Computed values

| compound | symmetry | functional | formation energy [eV per atom] |
|---|---|---|---|
| TaGa2Se5 | P1 | r²SCAN+rVV10 | -0.74 |
| Cu2PdGeO5 | P2/m | r2SCAN | -1.03 |
| Rh2Fe4YLa2Si6 | I4/mmm | r2SCAN | -0.72 |
| MnYF6 | C2/c | r²SCAN+U | -3.60 |
| cryolite-type CuNa3F6 | P21/c | r2SCAN | -2.53 |
| YMnO5B | Pnna | r²SCAN+U | -2.81 |
| CuFe5N4 | P-4m2 | r2SCAN | 0.01 |
| TiZr2N4 | C2/m | r2SCAN | -1.77 |
| RhAg2SiSe5 | P-1 | HSE06+D3 | -0.41 |
| V2SiO6 | C2 | r²SCAN+U | -2.62 |
| Hf2CO2 | P-3m1 | r²SCAN+rVV10 | -2.61 |
| MgSb5 | P63/mcm | r²SCAN+rVV10 | 0.01 |
| barium dimolybdate | P-1 | r2SCAN | -2.47 |
| In3Te4Br | Cm | r²SCAN+rVV10 | -0.51 |
| Sc2MnBaS5 | Cmcm | r²SCAN+U+rVV10 | -2.05 |
| Rb12GaGe4NbS18 | Cm | r²SCAN+rVV10 | -1.18 |
| MnNi4Be2Ga | P4/mmm | r2SCAN | -0.37 |
| LaZr3N5 | P-6m2 | r2SCAN | -1.67 |
| Sc2OH4 | R3m | r2SCAN | -1.30 |
| HfAuNaO3 | P21/c | r2SCAN | -2.32 |
| SnMg2PBr3 | P21/m | r²SCAN+rVV10 | -1.12 |
| W2NiO7 | P1 | r²SCAN+U+rVV10 | -1.86 |
| Hf3Te5 | C2/c | r²SCAN+rVV10 | -0.94 |
| BaTi2O4 | Cm | r²SCAN+U | -3.17 |
| IrCu2O5 | Pnna | r2SCAN | -0.70 |
| TiGeRuO6 | P42nm | r2SCAN | -2.08 |
| GaAuPd2O5 | C2/m | r2SCAN | -0.85 |
| TaScB4 | Immm | r2SCAN | -0.95 |
| Bi4Al3Ta3 | Cm | r²SCAN+rVV10 | -0.10 |
| TaZr2Co2N5 | P-1 | r2SCAN | -1.05 |
| Bi2Po2Te | R-3m | r²SCAN+rVV10 | -0.21 |
| Rb2NH2Cl | P21/m | r²SCAN+rVV10 | -1.05 |